Computed values

formula	space group	system	theory	work function [eV]
Sc2Cu2Zn3	#12	(100) face, 12.5 Å thick film	r2SCAN+D3(BJ)	3.46
Sr2Au3Ga6	#189	(10-10) face, 6.8 Å thick film	DFT-PBEsol	3.46
CuNi3Sn2Sb	#8	(010) face, 8.0 Å thick film	DFT-r2SCAN	4.59
Pd7SnP2	#69	(110) face, 7.9 Å thick film	DFT-r2SCAN	4.66